According to rev-vdW-DF2, an ordered monolayer of the carboxylic acid C13H26O2 (R-COOH → RCOO* + H*, R = dodecyl, H* on a surface anion) on pristine RuO2(110) (coverage 3.4 molecules nm⁻², 2 per surface cell) (remark: not checked against measurements; r2SCAN+rVV10's magnetism here may be an artefact; without spin, though the layer may be magnetic) has a reaction energy per molecule (from the uncoated surface and the gas, negative if favourable) of -3.27 eV and a reaction energy per area (from the uncoated surface and the gas, negative if favourable) of -11.1 eV/nm².
According to r2SCAN-D4//ωB97X-D3(BJ), the gas-phase dissociative electron attachment e⁻ + SbMe2(NiPr2) → SbMe2 + NiPr2⁻ (remark: not checked against measurements) has a thermochemical threshold energy at 0 K of 1.26 eV.
According to dielectric-dependent range-separated hybrid r2SCAN, Lu_Mo defect in a free-standing 2H-MoS2 monolayer (remark: a further charge may be stable) has a highest stable charge of 1 e and a lowest stable charge of -2 e.
At the level of a mean-field microkinetic model on RPBE//rev-vdW-DF2 (worse than guessing on published processes), AB-type thermal ALD of Cu on Cu(111) (A = [CuI]3, B = SiH(CH3)3) (doses: 10 Pa for 2 s then 100 Pa for 10 s, with 5 s purges) (remark: this model missed its lab check; growth may be false or begin too cold, as the functionals may put it too far downhill; unlimited, CVD-like growth from an endless supply of gas) shows a net Cu growth per cycle (300 °C) of 0.20 atoms/nm² and a net Cu growth per cycle (400 °C) of 8.1 atoms/nm².
According to r2SCAN+rVV10, polar orthorhombic Hf0.5Zr0.5O2 (space group 29) with cation-site Ba at 3.12% and compensating O vacancies on 1.56% of the O sublattice (epitaxially strained to the (001) plane of the polar phase at -3% biaxial strain, in its own lowest-energy orientation, single Zr16Hf15BaO63 SQS) (remark: not checked against measurements) has a shortest edge of the pseudocubic cell of 4.891 Å, a middle edge of the pseudocubic cell of 5.114 Å and a longest edge of the pseudocubic cell of 5.326 Å.
At the LAK with a full core hole on r2SCAN geometries level, an O atom (neighbours Zn at 1.91 Å (which has 3 O), Zn at 1.98 Å (4 O), Zn at 2.10 Å (4 O), In at 2.36 Å (5 O); 2.61 Å from the defect) at an O vacancy (charge 0; the missing O was bonded to 2 In and 2 Zn; nearest metals Zn at 1.8 Å, In at 2.2 Å, In at 2.2 Å, Zn at 2.4 Å and Zn at 3.1 Å) in amorphous In-Zn oxide (In:Zn = 1:3) (1 eV broadening, energy scale calibrated to ZnO's measured peak) (remark: such values missed their lab check; a learned potential made the glass; it may ionize in a larger cell) shows an onset of the O K-edge absorption (where the cross-section reaches 0.25 Mb) of 531.30 eV, a centroid of the O K-edge absorption (over 528 to 548 eV) of 538.46 eV, a peak energy of the O K-edge absorption (1st of 3 peaks) of 533.2 eV, a peak energy of the O K-edge absorption (2nd of 3 peaks) of 534.5 eV and a peak energy of the O K-edge absorption (3rd of 3 peaks) of 546.0 eV.
At the r2SCAN on r2SCAN+rVV10 geometries level, one CO2 molecule in SiO2 (amorphous, Si:OH = 6:1, model formula Si36O75H6) (at one cell's bottleneck, in a ring of 11 Si and 11 O atoms, centred 1.91 Å from the nearest atom of the undisturbed glass, closest contact O to H 2.18 Å) (remark: not checked against measurements; the glass is a bond-switching model) shows a barrier to permeation (highest point of the easiest path through the glass, relative to the free gas) of 1.26 eV and a barrier to diffusion (highest point of the easiest path through the glass, relative to the lowest site) of 1.32 eV.
At the r2SCAN+rVV10 level, the band of the O-H stretch of weakly hydrogen-bonded OH bonded to La and Si (mixed with the O-H stretch of weakly hydrogen-bonded OH bonded to Si; one mode per cell) at the reacting site after the step La-O-H* + Hf(NMe2)4 → La-O-Hf(NMe2)3* + HNMe2 (earlier: LaCp3 binds at O-H and loses Cp as CpH, then H2O replaces the grafted group's Cp with OH, releasing CpH (twice)) on α-cristobalite SiO2(101) with 4.9 single silanols per nm² (1.6 nm² cell) (remark: such values missed their lab check in r2SCAN+rVV10; other bonds also changed, which the equation doesn't show; the product may have lower forms; rough for a hydrogen-bonded group) shows an anharmonic wavenumber (Morse estimate) of 3476 cm-1.
According to r2SCAN+rVV10 with PBEsol's Born charges and ε∞, anatase TiO2 with 2 Y for Ti and 1 W for Ti in 16 formula units (lowest arrangement found, stress-free, space group P1, the ideal anatase cell's axes a ≤ b, single domain at 0 K and fixed strain) (remark: this method missed its lab check; the cell is polar, so this may be a frozen ferroelectric's response) has a permittivity between fields of ±1 MV/cm (along b) of 48.4, a polarization induced by 1 MV/cm (along b, in the stiffer sense) of 4.10 μC/cm², an energy density stored at 1 MV/cm (along b, in the stiffer sense) of 2.03 J/cm³, a polarization induced by 1 MV/cm (along b, in the softer sense) of 4.29 μC/cm² and an energy density stored at 1 MV/cm (along b, in the softer sense) of 2.16 J/cm³.
According to transition-state theory with Eckart tunneling on ωB97M-V//ωB97X-D3(BJ), the gas-phase addition of BH3 to Nb((CH3)3CN)(N(CH3)2)3 giving NbH(BH2NC(CH3)3)(N(CH3)2)3 (remark: not checked against measurements; in ωB97M-V at 300 °C it's limited by collisions, so only an upper bound; part of the path wasn't followed, so the barrier may be higher; a lower saddle may exist; overstated, as the saddle lies below the reactants; may be far slower at low pressure; the pair may be trapped as a complex) has a log10 of the reaction probability per collision (100 °C, high-pressure limit) of 0.0, a log10 of the reaction probability per collision (200 °C, high-pressure limit) of 0.0, a log10 of the reaction probability per collision (300 °C, high-pressure limit) of 0.0 and a log10 of the reaction probability per collision (400 °C, high-pressure limit) of 0.0.
At the DFT-r2SCAN level, brittle cleavage on a (100) plane containing an interstitial boron layer in titanium nitride (TiN) (No. 225) (B coverage 2.79 nm⁻², i.e. 1 per 4 surface primitive cells, neutral supercell, 2.12 Å interplanar spacing at the cut, both fracture faces terminated by Ti and N) (remark: not checked against measurements) shows a change in the relaxed work of separation per B atom (its segregation energy from the crystal to the new surface, negative if it embrittles) of -3.52 eV, a relative change in the relaxed work of separation (from the pure crystal's) of -53.2 % and a relaxed work of separation (both faces together) of 1.382 J/m².
According to DFT-r2SCAN, Mn substituting for Si at the coincidence interface of B20 CoSi(001) with O-terminated α-quartz SiO2(0001) (substituting for Si 1.3 Å from the interface plane, one solute atom per 1.54 nm², matched at 8:7 surface cells, rotated by 0°, SiO2 strained by 2.9% and 1.8%) (remark: not checked against measurements; an idealized interface, with no sites tried inside the SiO2; the partner has distorted; r2SCAN probably overstates its magnetism; the host has moments that may be an artifact; the interface was relaxed in a higher electronic state) has a segregation energy from a substitutional site in bulk CoSi (negative if bound) of -0.66 eV.